Task: estimate the PET-OMAD-S (machine-learned potential) result for tetragonal Zn<sub>3</sub>Li<sub>4</sub> (#139).
Answer: volume 15.0 Å³/atom